TaHgS2 [P63/mmc] / r2SCAN+rVV10 / ΔHf -0.9 eV atom⁻¹
zirconium(III) nitride [P4/nmm] / r²SCAN / ΔHf -1.0 eV atom⁻¹ [experimental value: ZrN (Fm-3m): formation enthalpy -365.5 kJ/mol, or -1.894 eV/atom (298 K)]
PtCuTe3 [R3m] / GGA-PBE / ΔHf -0.2 eV atom⁻¹
alpha-praseodymium metaborate / r²SCAN / ΔHf -3.0 eV atom⁻¹
Li2ZnO2 [P-4m2] / r2SCAN+D4 / ΔHf -1.8 eV atom⁻¹
rubidium triborate [I-4] / r²SCAN / ΔHf -2.5 eV atom⁻¹
CdSiN2 [Pmc21] / HSE06 / ΔHf -0.5 eV atom⁻¹
BeLaSi [P63/mmc] / r²SCAN / ΔHf -0.6 eV atom⁻¹
Li2BiInS4 [C2/c] / r²SCAN / ΔHf -1.0 eV atom⁻¹
LaSi [Cmcm] / GGA-PBEsol / ΔHf -0.8 eV atom⁻¹ [experimental value: LaSi (Pnma): formation enthalpy -130 kJ/mol (298 K)]
CaY2S2F4 [I4mm] / optB86b-vdW / ΔHf -3.4 eV atom⁻¹
CuMgGe [P4/nmm] / GGA-PBEsol / ΔHf -0.2 eV atom⁻¹
In2SbTe [P4/mmm] / r2SCAN+rVV10 / ΔHf -0.3 eV atom⁻¹
RuLi2F [R-3m] / r²SCAN / ΔHf -1.4 eV atom⁻¹
Ni4Ta [I4/m] / r²SCAN / ΔHf -0.2 eV atom⁻¹
Zr2CsSe4 [P21/m] / r2SCAN+rVV10 / ΔHf -1.7 eV atom⁻¹